Computed values

| crystal | symmetry | system | functional | remark | result |
|---|---|---|---|---|---|
| NbTiCN | I4_1md | antimony incorporated on the niobium sublattice, on 1 of 8 sublattice sites | r2SCAN+SOC | - | near-Fermi-level density of states (DOS, window half-width ≈ 0.4 eV) 0.321 states/eV per atom |
| Sn2In4Au3 | I-4m2 | - | r²SCAN | doubtful | near-Fermi-level density of states (DOS, window half-width ≈ 0.4 eV) 0.348 states/eV per atom |
| Ga3Pd2RhY3 | P-62m | - | MACE-MPA-0 (machine-learned potential) | - | elastic constant C44 52.09 GPa; Poisson's ratio (Hill) 0.348; longitudinal sound velocity vl (polycrystalline) 4.225 km/s; S-wave velocity of the polycrystalline material 2.038 km/s; Debye temperature from elastic constants 251.3 K |
| TiTa2Nb2C4 | Cm | - | GGA-PBEsol | - | near-Fermi-level density of states (DOS, window half-width ≈ 0.4 eV) 0.420 states/eV per atom; ΔE_mix vs. I4/m TiNb4C4 and I4/m TiTa4C4 -2.113 meV atom⁻¹ |